Simulation summary

Formula; Method; Result
NO adsorbed on the Mo(110) surface; rev-vdW-DF2; "zero-point energy change on adsorption 0.03 eV; net Bader charge on the adsorbate -1.42 e; work function change on adsorption (one adsorbate per 1.12 nm²) 0.13 eV; highest harmonic wavenumber of the adsorbate 640 cm-1"
SiBr3N(CH3)2 adsorbed on Si-terminated tetragonal MoSi2(112); rev-vdW-DF2; "zero-point energy change on adsorption 0.03 eV; net Bader charge on the adsorbate -0.03 e; work function change on adsorption (one adsorbate per 1.24 nm²) -0.71 eV; highest harmonic wavenumber of the adsorbate 3036 cm-1"